Calculated properties

Q: What does PBEsol+U give for Ti₄SrBa₅O₁₄ in Amm2, No. 38 (remark: doubtful)?
A: The reciprocal of the direction-averaged inverse hole effective mass is 1.284 m_0.

Task: estimate the PBEsol result for GaCa₂CuTe₄ in I4̄2m, No. 121.
Answer: reciprocal of the direction-averaged inverse hole effective mass 0.998 m_0

Task: estimate the r2SCAN result for Zn₂Mg₂CsAs₃ in Pmmm, No. 47.
Answer: reciprocal of the direction-averaged inverse hole effective mass 0.314 m_0

Task: estimate the r2SCAN result for wolframite-type GaTaO4 in P2/c (+1% biaxial strain in the (010) plane) (remark: doubtful).
Answer: reciprocal of the direction-averaged inverse hole effective mass 2.359 m_0

Q: What does WC give for SnPb₄Se₂Te₃ in Imm2, No. 44 (+1.5% biaxial strain parallel to (010))?
A: The reciprocal of the direction-averaged inverse hole effective mass is 0.130 m_0.

Q: What does SCAN+rVV10 give for Rb3NbO4 in I-42m (+4.5% biaxial strain in the (100) plane) (remark: doubtful)?
A: The reciprocal of the direction-averaged inverse hole effective mass is 4.343 m_0.

Q: What does PBEsol give for GaSc₅N₆ in C2/m, No. 12?
A: The reciprocal of the direction-averaged inverse hole effective mass is 0.391 m_0.

Task: estimate the r2SCAN result for Nb₉AsO₂₅ in P4/n, No. 85 (uniaxial [110] strain of -3%).
Answer: reciprocal of the direction-averaged inverse hole effective mass 3.838 m_0, elastic strain energy 8.497 meV atom⁻¹ and tension-positive uniaxial stress -6.640 GPa

Task: estimate the HLE17 result for Sn₅SSe₉ in P3m1, No. 156.
Answer: reciprocal of the direction-averaged inverse hole effective mass 0.782 m_0

Task: estimate the LDA result for C₆H₁₁F₆N₂P in P2₁/c, No. 14 (under an applied pressure of 2 GPa) (remark: doubtful).
Answer: reciprocal of the direction-averaged inverse hole effective mass 6.192 m_0

Task: estimate the mBJ result for m-ZrO₂ (shear strain of +2.25% between the [100] and [010] directions) (remark: doubtful).
Answer: reciprocal of the direction-averaged inverse hole effective mass 2.683 m_0

Task: estimate the optB88-vdW result for CS₂ in P4₂/mnm, No. 136 (remark: doubtful).
Answer: reciprocal of the direction-averaged inverse hole effective mass 1.089 m_0